Simulation summary

## SnTe (No. 194)
r2SCAN+rVV10 results
average Sn Bader charge: 0.68 e
average Te Bader charge: -0.68 e

## Al$_2$Fe$_{21}$B$_6$ (No. 225)
r2SCAN results
Fermi-level density of states: 0.60 per eV per atom

## RuMn$_3$N (No. 47)
r2SCAN results
mean atoms-in-molecules (AIM) basin volume for Mn: 10.5 Å3
mean atoms-in-molecules (AIM) basin volume for Ru: 18.2 Å3
mean atoms-in-molecules (AIM) basin volume for N: 9.4 Å3

## Ca2GeO4 (P21/c)
r2SCAN results
nearest-neighbour Ge–O distance: 1.73 Å
nearest-neighbour Ca–O distance: 2.23 Å